Simulation summary

Crystal; Space group; observed; Functional; Result
NaPbScCl6; P-31c; -; r²SCAN+rVV10 shifted to the HSE06 gap; "static refractive index n(0) 1.85; clamped-ion dielectric permittivity ε(∞) 3.42; RI at 589 nm 1.90; long-wavelength Δn 0.068; birefringence at 589 nm 0.077; Abbe number 27"
Pb₂SO₄F₂; No. 15; refractive index 1.873 (grandreefite, single crystal, at 589 nm, middle principal value); r²SCAN shifted to the HSE06 gap + SOC; "static refractive index n(0) 1.91; clamped-ion dielectric permittivity ε(∞) 3.64; RI at 589 nm 1.95; long-wavelength Δn 0.021; birefringence at 589 nm 0.023; Abbe number 30"
Sr3Ge2O7; I4/mmm; -; r²SCAN shifted to the HSE06 gap; "static refractive index n(0) 1.92; clamped-ion dielectric permittivity ε(∞) 3.67; RI at 589 nm 1.95; long-wavelength Δn 0.011; birefringence at 589 nm 0.012; Abbe number 36"
RbAgThSe3; Cmcm; -; r²SCAN+rVV10 shifted to the HSE06 gap; "static refractive index n(0) 2.43; clamped-ion dielectric permittivity ε(∞) 5.91; RI at 589 nm 2.61; long-wavelength Δn 0.188; birefringence at 589 nm 0.250; Abbe number 9.9"
CsH2AsO4; Fdd2; CsH2AsO4 (I-42d): refractive index 1.5514 (single crystal, at 532.1 nm, along c, 298 K); r²SCAN shifted to the HSE06 gap; "static refractive index n(0) 1.57; clamped-ion dielectric permittivity ε(∞) 2.47; RI at 589 nm 1.59; long-wavelength Δn 0.047; birefringence at 589 nm 0.048; Abbe number 60"
Ti₁₂Bi₁₅YO₄₈; No. 1; -; r²SCAN shifted to the HSE06 gap + SOC; "static refractive index n(0) 2.40; clamped-ion dielectric permittivity ε(∞) 5.75; RI at 589 nm 2.49; long-wavelength Δn 0.054; birefringence at 589 nm 0.065; Abbe number 20"
AlPS₄; No. 14; -; r²SCAN+rVV10 shifted to the HSE06 gap; "static refractive index n(0) 2.18; clamped-ion dielectric permittivity ε(∞) 4.77; RI at 589 nm 2.26; long-wavelength Δn 0.102; birefringence at 589 nm 0.117; Abbe number 21"
Sc(NO₃)₂(OH)·3H₂O; No. 2; ScOH(NO3)2(H2O)3 (phase not stated): refractive index 1.564 (at 589 nm, middle principal value); r²SCAN+rVV10 shifted to the HSE06 gap; "static refractive index n(0) 1.60; clamped-ion dielectric permittivity ε(∞) 2.57; RI at 589 nm 1.62; long-wavelength Δn 0.268; birefringence at 589 nm 0.286; Abbe number 45"
MgNaCsTe₂; No. 12; -; r²SCAN+rVV10 shifted to the HSE06 gap; "static refractive index n(0) 2.12; clamped-ion dielectric permittivity ε(∞) 4.49; RI at 589 nm 2.25; long-wavelength Δn 0.029; birefringence at 589 nm 0.042; Abbe number 11"
AgGa4Te7; Pmn21; -; r²SCAN+rVV10 shifted to the HSE06 gap; "static refractive index n(0) 3.56; clamped-ion dielectric permittivity ε(∞) 12.7; RI at 589 nm 3.15; long-wavelength Δn 1.183; birefringence at 589 nm 0.882; lowest photon energy with direct absorption coefficient α_dir ≥ 1 μm⁻¹ 0.65 eV"
BaP₂TeO₈; No. 155; -; r²SCAN shifted to the HSE06 gap; "static refractive index n(0) 1.91; clamped-ion dielectric permittivity ε(∞) 3.66; RI at 589 nm 1.97; long-wavelength Δn 0.048; birefringence at 589 nm 0.042; Abbe number 22"
OsO₄; No. 15; -; r²SCAN+rVV10 shifted to the HSE06 gap; "static refractive index n(0) 2.12; clamped-ion dielectric permittivity ε(∞) 4.48; RI at 589 nm 2.20; long-wavelength Δn 0.009; birefringence at 589 nm 0.011; Abbe number 20"
URbBr₆; No. 148; -; r²SCAN+rVV10 shifted to the HSE06 gap; "static refractive index n(0) 1.95; clamped-ion dielectric permittivity ε(∞) 3.82; RI at 589 nm 2.05; long-wavelength Δn 0.028; birefringence at 589 nm 0.033; Abbe number 12"
Sr6As2PCl3; C2/m; -; r²SCAN+rVV10 shifted to the HSE06 gap; "static refractive index n(0) 2.30; clamped-ion dielectric permittivity ε(∞) 5.27; RI at 589 nm 2.69; long-wavelength Δn 0.018; birefringence at 589 nm 0.216; lowest photon energy with direct absorption coefficient α_dir ≥ 1 μm⁻¹ 2.17 eV"
CsH; No. 221; CsH (Fm-3m): refractive index 1.28 (at 589 nm); r²SCAN+rVV10 shifted to the HSE06 gap; "static refractive index n(0) 1.83; clamped-ion dielectric permittivity ε(∞) 3.35; RI at 589 nm 1.90; Abbe number 16; lowest photon energy with direct absorption coefficient α_dir ≥ 1 μm⁻¹ 3.66 eV; calculated optical absorption onset relative to Eg 0.01 eV"
NiTlRb₂F₆; No. 148; -; r²SCAN+U shifted to the HSE06 gap; "static refractive index n(0) 1.68; clamped-ion dielectric permittivity ε(∞) 2.81; RI at 589 nm 1.88; long-wavelength Δn 0.047; birefringence at 589 nm 0.217; lowest photon energy with direct absorption coefficient α_dir ≥ 1 μm⁻¹ 2.31 eV"